Computed values

We ran DFT-PBEsol on Ni2Co3Ge (P-3m1) and found that its density of states within about 0.2 eV of the Fermi level is 1.439 states/eV per atom, its spin polarisation near the Fermi level is -62.22 %, its largest spin moment on one atom is 1.260 μB, its magnetocrystalline anisotropy (positive for an easy axis) is -0.134 meV/atom, its magnetocrystalline anisotropy per volume (positive for an easy axis) is -1.999 MJ/m³ and its orbital moment of the most magnetic element is 0.031 μB.
We ran AM05 on bcc Ag (P = 10 GPa) and found that its density of states within about 0.2 eV of the Fermi level is 0.262 states/eV per atom and its mean Fermi velocity is 14.31 10⁵ m/s.
When Au2Ag6Bi (Immm) (at 6 GPa) is calculated with DFT-r2SCAN (remark: doubtful: the k-mesh, or the interpolation on it, may be too coarse), the density of states within about 0.2 eV of the Fermi level is 0.229 states/eV per atom.
When Pb7Sn2 (P-31m) is calculated with rSCAN (remark: doubtful), the density of states within about 0.2 eV of the Fermi level is 0.416 states/eV per atom.